{"compound": "aqueous [Cu(H2PO4)2(H2O)4]", "system": "octahedral, doublet, ligand bound by 2 phosphoryl O, protonated at phosphoryl O ×4; ligand, in any protonation state: phosphate", "method": "ωB97M-V/SMD//B3LYP-D4 with no outer waters", "Cu IAO atomic charge [e]": 1.44, "average IAO charge per H2PO4 ligand [e]": -0.80, "average H2O ligand charge (IAO) [e]": 0.04, "charge of the most positive hydrogen atom in the intrinsic atomic orbital basis [e]": 0.441, "spin population at the Cu center": 0.79}
{"compound": "aqueous [Cu(C4H4O6)(H2O)3]", "system": "octahedral, doublet, ligand bound by 1 alcohol OH and 2 carboxyl O, protonated at alcohol O and coordinated alcohol O; ligand, in any protonation state: L-tartrate", "method": "ωB97M-V/SMD//B3LYP-D4 with no outer waters", "Cu IAO atomic charge [e]": 1.43, "intrinsic atomic orbital charge on the L-tartrate ligand [e]": -1.65, "average H2O ligand charge (IAO) [e]": 0.08, "charge of the most positive hydrogen atom in the intrinsic atomic orbital basis [e]": 0.439, "spin population at the Cu center": 0.77}